Computed values

According to WC, the (100) surface of Ca2Cu3O5 (Cmmm) (3.8 Å film) has a surface energy of 1.32 J/m2. At the LDA level, the Ti3Ir2CuGaAl2 (010) surface (Amm2) (18.6 Å thick film) (remark: doubtful: it includes the strain energy of another functional's geometry) shows a surface energy of 2.67 J/m2. At the PBEsol level, the (110) surface of TiNb2Mo (F-43m) (9.1 Å film) shows a surface energy of 2.31 J/m2. According to r2SCAN, the NbSi2C3 (010) surface (Imm2) (9.7 Å thick film) has a surface energy of 1.88 J/m2. According to PET-OMat-S (machine-learned potential), the MgV2Se4 (010) surface (C2/m) (6.8 Å thick film) has a surface energy of 0.49 J/m2. At the N12 level, the (100) surface of Ca2Pt2Sn (Immm) (4.4 Å film) (remark: doubtful: it includes the strain energy of another functional's geometry) shows a surface energy of 0.95 J/m2. According to r2SCAN, the (100) surface of GaB4As5 (Imm2) (5.2 Å film) has a surface energy of 1.20 J/m2. According to PBEsol, the (100) surface of In8Al (I4/mmm) (15.2 Å film) has a surface energy of 0.51 J/m2. According to PBEsol, the CoNiSn4 (11-20) surface (R-3m) (6.5 Å thick film) has a surface energy of 0.95 J/m2. At the PBEsol level, the (110) surface of AgIn4 (I4/mmm) (9.3 Å film) shows a surface energy of 0.51 J/m2. At the PBEsol level, the Sc3Pd2Cu (110) surface (P4/mmm) (9.2 Å thick film) shows a surface energy of 1.35 J/m2. At the HSE06 level, the (100) surface of Fe3Pt4Ni2 (C2/m) (15.7 Å film) (remark: doubtful: it includes the strain energy of another functional's geometry) shows a surface energy of 1.91 J/m2.